## GaN (gallium nitride), point defect Ga_N, charge 0, spin 1, about C3v symmetry, nucleus: Ga with 4 N at 1.95 to 1.96 Å, 3.73 Å from the atom with the most spin, mean of 3 alike
DD-PBE0 on HSE06 geometries results
⁶⁹Ga nuclear quadrupole coupling eQV_zz/h: 3.60 MHz
Voronoi atomic spin population ρ: 0.000 electrons

## β-gallium(III) oxide (C2/m), C_O–Va_O complex, charge +1, spin 1/2, on the O site with 3 Ga at a mean 1.91 Å and the O site with 4 Ga at a mean 2.01 Å, about Cs symmetry, nucleus: Ga with 4 O at 1.84 to 1.88 Å, 3.17 Å from the atom with the most spin
DD-PBE0 on HSE06 geometries results
remark: this charge is never the stable one
⁶⁹Ga nuclear quadrupole coupling eQV_zz/h: 20.1 MHz
Voronoi atomic spin population ρ: 0.003 electrons